Computed values

Crystal  Method  Hole barrier from the first layer into the second [eV]  Computed first layer's gap [eV]  Computed second layer's gap [eV]
interface of KTa<sub>0.5</sub>Nb<sub>0.5</sub>O<sub>3</sub> with barium titanate, (001) orientation, at the in-plane lattice constant of BaTiO<sub>3</sub>  a dielectric-dependent hybrid+SOC  -0.232  3.287  3.187
interface of LaIn<sub>0.75</sub>Y<sub>0.25</sub>O<sub>3</sub> with PbHf<sub>0.75</sub>Ti<sub>0.25</sub>O<sub>3</sub>, (001) orientation, at the in-plane lattice constant of PbHf<sub>0.75</sub>Ti<sub>0.25</sub>O<sub>3</sub>  a dielectric-dependent hybrid+SOC  -0.670  5.443  3.374